First-principles data

| Compound | Symmetry | System | experimental value | Method | Remark | Formation enthalpy [eV] |
|---|---|---|---|---|---|---|
| ilmenite-type ZnGeO₃ | No. 148 | neutral missing germanium atom (v_Ge), 40-atom cell, from the pure elements | - | r2SCAN meta-GGA | doubtful: it includes the strain energy of another functional's geometry | 10.92 |
| WSeTe | - | neutral Se-on-Te antisite in a sheet, under +1.2% of biaxial strain in its plane, 36-atom cell, from the pure elements | - | DFT (PBEsol) | - | -0.80 |
| CeIr2Si2 | P4/nmm | neutral Si vacancy (4-fold site), 30-atom cell, from the pure elements | - | r2SCAN meta-GGA | doubtful: it includes the strain energy of another functional's geometry | 1.96 |
| CuAl2-type CrSb₂ | - | neutral missing antimony atom (v_Sb), 24-atom cell, Cr-rich | - | r2SCAN meta-GGA | doubtful: it includes the strain energy of another functional's geometry | 0.28 |
| Mg2HgZnO4 | Amm2 | neutral Zn-on-Hg antisite, 32-atom cell, from the pure elements | - | optB88-vdW | doubtful: it includes the strain energy of another functional's geometry | -3.06 |
| Mo2CuNiAl8 | P4/mmm | neutral Mo vacancy (next to 8 Al and 2 Ni), 24-atom cell, from the pure elements | - | PET-OMat-S (machine-learned potential) | - | 2.91 |
| Cd₃Hg₂Se₂Te₃ | No. 8 | neutral missing selenium atom (v_Se) (next to 1 Cd and 3 Hg), 30-atom cell, from the pure elements | - | PBE+D4 | - | 1.35 |
| rock-salt ScC | - | neutral missing scandium atom (v_Sc), 54-atom cell, Sc-rich | - | r2SCAN meta-GGA | - | 8.14 |
| Ge | - | neutral germanium vacancy (v_Ge), 32-atom cell, from the pure elements | Ge (Fd-3m): vacancy formation energy = 2 eV (from quenched-in acceptor attributed to vacancy, quenching) | GFN1-xTB (tight binding) | - | 1.07 |
| CaCdZn4Ge2 | R-3m | neutral Ge vacancy, 32-atom cell, from the pure elements | - | PET-MAD-S 1.6 (machine-learned potential) | - | 0.89 |
| LaPtSb | F-43m | neutral Sb vacancy, 24-atom cell, from the pure elements | - | DFT (PBEsol) | - | 3.10 |
| Mg14HfSn | Amm2 | neutral Mg vacancy (site 5 of 7), 32-atom cell, from the pure elements | - | MACE-MPA-0 (machine-learned potential) | - | 0.89 |